Calculated properties

When GeSi5 (Imm2) (-0.75% uniaxial strain along [010]) is calculated with r2SCAN, the E_strained − E_unstrained is 0.631 meV/atom and the uniaxial normal stress (compression negative) is -1.282 GPa.
When Cu3 Ru5 (Amm2) is calculated with r2SCAN, the electron-phonon coupling parameter is 0.734 and the 300 K electron mean free path is 1.906 nm.
When Hf1 Sb2 (I4/mcm) is calculated with r2SCAN, the minimum optical phonon frequency ω_min at the Γ point (imaginary modes negative) is 55.35 cm-1.
When ordered HgSe0.6Te0.4 (C2/m) is calculated with r2SCAN, the calculated band gap E_g is 0.0 eV.
When CaZrIr2 (P4/mmm) is calculated with r2SCAN (remark: without LO-TO splitting), the highest phonon wavenumber at q = 0 (without LO–TO splitting) is 257 cm-1.
We ran r2SCAN on KLiCdS2 (I-4m2) and found that its volume is 23 A^3/atom.
When Au2 Ba1 Y1 (P4/mmm) is calculated with r2SCAN, the D_calc is 9.525 g/cm³, the mean nearest-neighbour distance is 3.155 angstrom, the length of lattice vector a is 3.753 angstrom, the lattice constant c is 7.677 angstrom and the mean Y-site bond distance (CN = 8) is 3.053 angstrom.
We ran PBEsol on Ag1 Cu1 Se4 Ti1 Zn1 (I-4) and found that its formation enthalpy is -0.5 eV per atom.
When Al1 Bi1 Ga1 P1 (P3m1) is calculated with r2SCAN (remark: without LO-TO splitting), the highest phonon wavenumber at q = 0 (without LO–TO splitting) is 361 cm-1.
When Ba1 Cu1 O2 Se1 Sr1 (I4/mmm) (+1.5% (001) biaxial strain, out-of-plane dimension fixed) is calculated with PBEsol, the calculated band gap E_g is 0.0 eV.
We ran r2SCAN on Sb1 Ti1 Zr2 (P4/mmm) and found that its density of states within about 0.2 eV of the Fermi energy is 0.995 states/eV per atom, its avg. Fermi velocity v_F is 3.398 10⁵ m/s, its orientationally averaged unscreened plasma frequency is 4.325 eV, its basal-plane Drude plasma energy ħω_p is 4.332 eV, its ħω_p,c is 4.313 eV and its orientationally averaged ρλ figure of merit is 11.39 10⁻¹⁶ Ω m².
We ran PBEsol on In1 Ti2 Zn1 (P4/mmm) and found that its volume is 17 A^3/atom.
We ran MACE-MPA-0 (machine-learned potential) on ordered NbAs0.125P0.875 (Cmm2) and found that its formation enthalpy is -0.9 eV per atom.
When S1 Ti1 Y1 (P4/nmm) is calculated with r2SCAN, the minimum optical phonon frequency ω_min at the Γ point (imaginary modes negative) is 92.29 cm-1.
We ran PBEsol on In1 V5 (Cmmm) and found that its volume is 14 A^3/atom.
When In2Ga2N3As (Pmm2) is calculated with GFN1-xTB (tight binding), the volume is 17 A^3/atom.
We ran HSE06 on C1 N1 Ru1 Ta1 (Amm2) and found that its volume is 10 A^3/atom.
When O2 P2 Pt1 (R-3m) (at 3 GPa) is calculated with r2SCAN+rVV10, the density of states within about 0.2 eV of the Fermi energy is 0.197 states/eV per atom.
When Br1 I5 Na1 Rb2 Rh1 (Cm) is calculated with TASK (remark: doubtful), the conduction-band effective mass is 1.16 m_e.
We ran LDA on ordered CdS0.75Te0.25 (Cm) and found that its minimum optical phonon frequency ω_min at the Γ point (imaginary modes negative) is 28.59 cm-1.
We ran r2SCAN on Ba1 O3 Ti1 (P21/m) and found that its D_calc is 4.353 g/cm³, its mean nearest-neighbour distance is 1.980 angstrom, its lattice constant b is 4.037 angstrom, its lattice constant c is 7.750 angstrom, its angle between the a and c axes of the conventional cell is 112.8 deg and its mean Ba-site bond distance (CN = 5) is 2.659 angstrom. As measured, Ba1 O3 Ti1 (P4mm) has a density of 6.02 g/cm³ (300 K).
When C2 Cd1 Ni1 O6 (R-3) ((0001) in-plane biaxial strain of +1%) is calculated with HSE06, the volume is 10 A^3/atom.
When HfPd2Cu (P4/mmm) is calculated with r2SCAN, the D_calc is 12.29 g/cm³, the mean nearest-neighbour distance is 2.777 angstrom, the length of lattice vector a is 3.988 angstrom, the lattice constant c is 3.865 angstrom and the mean Hf-site bond distance (CN = 12) is 2.791 angstrom.
We ran r2SCAN+SOC on Be2Zn3CdSe2S2Te2 (P1) and found that its volume is 22 A^3/atom.